Calculated properties

We ran HSE on substitutional B on the Ge site adjacent to a Ge monovacancy (B_Ge–V_Ge) in zinc-blende Si₀.₅Ge₀.₅ (ordered alloy, total magnetic moment 0 μB for q = -1 and 1 μB for q = -2, metastable configuration for q = -1) (remark: the same atoms are lower as another defect; the spin is unsure; the pair isn't bound at some charges; such values missed their lab check) and found that its free-to-bound emission linewidth at 0 K (electron capture in charge state -1) is 0.11 eV and its emission FWHM at 0 K for hole capture in charge state -2 is 0.14 eV.

When the aqueous half-reaction [WOCl2(OH)2(H2O)]⁻ + e⁻ ⇌ [WCl2(OH)4]²⁻ is calculated with ωB97M-V/SMD//B3LYP-D4 with no outer waters and a literature proton hydration energy (remark: this method missed its lab check; the method's mean absolute error on like measurements is 0.49 V), the E°_red (vs. SHE) is -1.10 V.

When a substitutional As impurity adjacent to a substitutional P impurity (As_Ge–P_Ge) in diamond-cubic Ge (M_tot = 1 μ_B at q = +1, M_tot = 0 μ_B at q = 0, metastable state at q = 0) is calculated with HISS + one-dimensional multiphonon theory with HSE06 coupling (remark: the pair isn't bound at some charges; such values missed their lab check badly, and real capture can be far faster), the hole capture cross section by direct multiphonon emission at 300 K for the defect in charge state 0 is 1.9e-17 cm².

When the 180° domain wall on (010) in polar orthorhombic (Pca21) Zr0.964Si0.036O2 (with the tetragonal pattern reversed and the polar layers in register, which is locally Pbca, one random arrangement of 168 sites) is calculated with LDA on r2SCAN+rVV10 geometries (remark: not checked against measurements; a lower form on the path isn't counted), the wall energy is -10 mJ/m².

We ran r2SCAN ΔSCF on substitutional Sc on the Ga site adjacent to substitutional Zn on the Ga site (Sc_Ga–Zn_Ga) in alpha-GaN (charge -1, atom: Sc with 4 N at 2.03 to 2.07 Å, part of the defect) (remark: such values missed their lab check, which had only other elements) and found that its ΔEB(Sc 2p) relative to Sc_Ga (q = 0) is -0.55 eV, its initial-state contribution to the Sc 2p core-level shift relative to substitutional Sc on the Ga site in charge state 0 is -0.53 eV and its Sc 2p XPS shift due to final-state effects (referenced to scandium substituting for gallium in the 0 charge state) is -0.02 eV.

We ran B3LYP-D4/C-PCM with 12 explicit outer waters on TeOF₄²⁻ (aq) (SPY-5, singlet) and found that its d_avg(Te–F) is 2.145 Å, its average Te–O distance to the oxo ligands is 1.851 Å, its no. of H-bonds donated to outer H₂O is 0.00 and its number of H-bonds accepted from outer-shell waters is 8.

We ran RPBE + harmonic transition-state theory on rescaled r2SCAN geometries and vibrations on Heᵢ migration in cubic Ni₃Si in Pm3̄m (p(He) = 1 bar, dilute-solution approximation, compound formation neglected) (remark: not checked against measurements) and found that its log₁₀ of the permeability Φ (atoms m⁻¹ s⁻¹) at 100 °C is -55.4, its log₁₀ of the permeability Φ (atoms m⁻¹ s⁻¹) at 400 °C is -23.2 and its log₁₀ of the permeability Φ (atoms m⁻¹ s⁻¹) at 800 °C is -8.2.

When an O atom (bonded to 1 In and 2 Ga; to 1 In and 3 Ga without the defect; 2.88 Å from the defect) at interstitial H (charge -1; as a hydroxyl; nearest metals Ga at 2.3 Å, In at 2.5 Å, In at 2.5 Å, In at 2.8 Å and Ga at 3.1 Å) in In-Ga-O in the amorphous phase (In:Ga at. ratio 1:2) is calculated with HSE06 on r2SCAN geometries (remark: such values missed their lab check; a learned potential made the glass; metals trap two of the electrons, and in HSE06 such forms are almost never as stable as charge +1; includes a lasting rearrangement of the glass), the NQCC C_Q for ¹⁷O is 4.94 MHz.

When a surface Si atom (bonded to 2 Si, and to In of the adsorbate; 0.8 Å above the adsorbate-free surface's top heavy atom) beside reacted InMe3 (split into CH3In (on Si) and 2 × CH3 (on Si)) on Si(111)-2×2 with adatoms plus rest atoms, clean (adsorbate coverage of 0.65 per nm²) is calculated with PBEsol ΔSCF on r2SCAN+rVV10 geometries (remark: its lab check passed, but had no case like this; the real surface's full reconstruction is left out; other products may be lower), the Si 2p3/2 core ionization energy (relative to the vacuum level of the surface with no adsorbate, calibrated using one experimental peak) is 103.71 eV and the ΔBE(Si 2p3/2) vs. the substrate peak is -0.51 eV.

We ran r²SCAN on an O atom (bonded to 2 In and 1 Ga; 2.90 Å from the defect) at an O vacancy holding one H (charge +1; as H on metal; the missing O was bonded to 2 In and 1 Ga; nearest metals Ga at 1.9 Å, In at 2.1 Å, In at 2.7 Å, In at 3.3 Å and In at 3.5 Å) in amorphous In-Ga oxide (In:Ga = 2:1) (remark: not checked against measurements; a learned potential made the glass; without the cell's charged background, about 0.2 eV higher per unit of positive charge; with the core hole its sign may differ) and found that its initial-state ΔBE(O 1s) vs. the O mean in the defect-free film is 0.16 eV and its initial-state contribution to the O 1s binding energy shift, referenced to the same atom with no defect present is 0.19 eV.

We ran r²SCAN on an O atom (bonded to 2 In, 1 Ga and 1 Zn; 3.14 Å from the defect) at interstitial H (charge -1; as a hydroxyl; nearest metals Zn at 2.4 Å, Zn at 2.5 Å, Ga at 2.9 Å, Ga at 3.2 Å and In at 3.3 Å) in amorphous 3:1:2 indium-gallium-zinc oxide (remark: not checked against measurements; a learned potential made the glass; it may ionize in a larger cell; metals trap two of the electrons, and in HSE06 such forms are almost never as stable as charge +1; includes a lasting rearrangement of the glass; without the cell's charged background, about 0.2 eV higher per unit of positive charge; with the core hole its sign may differ) and found that its initial-state ΔBE(O 1s) vs. the O mean in the defect-free film is -0.13 eV and its initial-state contribution to the O 1s binding energy shift, referenced to the same atom with no defect present is -0.23 eV.

We ran rev-vdW-DF2 on Rh(EtCp)(CO)2 adsorbed on Rh(111) precovered with 10.2 O per nm² (slab cell with a surface area of 1.57 nm²) and found that its shortest Rh(adsorbate)–Rh(surface) bond length is 2.65 Å, its d_min(C–Rh), adsorbate C to surface Rh is 1.96 Å, its d_max(C-C) within the adsorbate is 1.53 Å, its longest rhodium-carbon bond length in the adsorbate is 2.36 Å and its d(C–O) in the adsorbate is 1.17 Å.